Mo3NiB3 (Cmcm) was studied in DFT (r2SCAN), where its dimensionless electron–phonon coupling (EPC) strength λ equals 0.35, its Σλ_ν/λ for the three lowest phonon branches (ν = 1–3) equals 9 %, its Tc equals 0.18 K, its Tc (anisotropic) equals 0.22 K, its critical temperature Tc estimated with McMillan's equation equals 0.20 K and its Tc^AD equals 0.21 K.
Within r²SCAN+rVV10 and r²SCAN, Cs2Ag2ZrTe4 (No. 21) is found to have a maximum longitudinal piezoelectric stress coefficient of 0.05 C/m2, a maximum d33 over all directions of 1.9 pC/N, a max. piezo charge constant d (shear mode) of 6.4 pC/N, a magnitude of the hydrostatic piezoelectric coefficient dh of 0.0 pC/N, an effective g33 along the optimum direction of 25.7 mV m/N and a largest electromechanical coupling k_t² of 0.1 %.
Within DFT (r2SCAN), BaAl4S7 (No. 31) is found to have a pressure coefficient of the highest-frequency mode of 6.4 cm-1/GPa, a Grüneisen parameter of the highest-frequency mode of 0.41, a min. Grüneisen γ (modes ≥ 50 cm-1) of -0.05 and a B of 35 GPa.
Sr2SnS3F2 (No. 62) (at 600 K) was studied in DFT (r2SCAN), where its size of cubic forces relative to harmonic forces in per cent for classical thermal motion equals 28, its percentage contribution of four-phonon processes to the scattering of heat-carrying phonons equals 12 and its tunnelling contribution as a percentage of thermal conductivity equals 24.
Holes in HgInAsSe (No. 160) was studied in r²SCAN with spin–orbit coupling (remark: The undoped crystal's own electrons and holes change the coefficient by 10 μV/K or more up to 10¹⁹ per cm³ at 300 K, up to 10¹⁹ at 600 K and up to 10²⁰ at 900 K, and the second set's often at heavier doping and lower temperature too. Those values, of which some even have their sign reversed, hang on the gap, and on giving electrons and holes the same relaxation time. r2SCAN can close a real gap), where its maximum S²σ/τ at room temperature for abs(S) ≥ 100 μV/K equals 5.0 ×10¹⁰ W/(m K² s) and its maximum S²σ/τ at 600 K for abs(S) ≥ 100 μV/K equals 24 ×10¹⁰ W/(m K² s).
Within r²SCAN+rVV10, Rb2CaEuSb2 (P-4m2) is found to have a specific isochoric heat capacity cv at T = 298 K of 0.242 kJ/(kg K).
Within DFT (r2SCAN), SrCrTeO6 (P-31c) (remark: without LO-TO splitting) is found to have a highest phonon wavenumber at q = 0 (without LO–TO splitting) of 734 cm^-1.
ZnFe2F6 (No. 136) was studied in r²SCAN+U, where its F_vib(50 K) equals 48 meV atom⁻¹, its F_vib(100 K) equals 46 meV atom⁻¹, its F_vib(200 K) equals 34 meV atom⁻¹, its F_vib(298 K) equals 13 meV atom⁻¹, its F_vib(600 K) equals -92 meV atom⁻¹ and its F_vib(1000 K) equals -289 meV atom⁻¹.
Within r²SCAN+U and HSE06, Mg2MnSnO6 (R3) is found to have an electronic contribution to the dielectric constant of 4.70, a vibrational part of the static dielectric constant of 8.28, a refractive index (RI) of 2.17, an optical anisotropy Δn of 0.030, a R (below Eg) of 0.136 and an αel of 13.6 Å³ per formula unit.
Holes in Ca3Ga2As4 (No. 58) was studied in r²SCAN with spin–orbit coupling (remark: The undoped crystal's own electrons and holes change the coefficient by 10 μV/K or more up to 10¹⁸ per cm³ at 600 K and up to 10¹⁹ at 900 K, and the second set's often at heavier doping and lower temperature too. Those values, of which some even have their sign reversed, hang on the gap, and on giving electrons and holes the same relaxation time. r2SCAN usually makes a gap too narrow. HSE06 gives these bands a gap of 0.77 eV), where its Seebeck coefficient at 600 K and a carrier concentration of 1e+18 cm⁻³ equals 463 μV/K, its Seebeck coefficient at 600 K and a carrier concentration of 1e+19 cm⁻³ equals 297 μV/K, its Seebeck coefficient at 600 K and a carrier concentration of 1e+20 cm⁻³ equals 148 μV/K and its Seebeck coefficient at 600 K and a carrier concentration of 1e+21 cm⁻³ equals 64 μV/K.
Within r²SCAN with spin–orbit coupling, holes in BeSnSb2 (No. 122) (remark: The undoped crystal's own electrons and holes change the coefficient by 10 μV/K or more up to 10¹⁹ per cm³ at 300 K, up to 10¹⁹ at 600 K and up to 10²⁰ at 900 K, and the second set's often at heavier doping and lower temperature too. Those values hang on the gap, and on giving electrons and holes the same relaxation time. r2SCAN usually makes a gap too narrow. HSE06 gives these bands a gap of 0.37 eV) is found to have a Seebeck coefficient at 600 K and a carrier concentration of 1e+18 cm⁻³ of 16 μV/K, a Seebeck coefficient at 600 K and a carrier concentration of 1e+19 cm⁻³ of 101 μV/K and a Seebeck coefficient at 600 K and a carrier concentration of 1e+20 cm⁻³ of 123 μV/K.
Within DFT (r2SCAN), Ba3TiSn2O9 (P-3m1) is found to have an average self-force constant of Ba of 121 N/m, an average self-force constant of Ti of 277 N/m, an average self-force constant of Sn of 402 N/m and an average self-force constant of O of 164 N/m.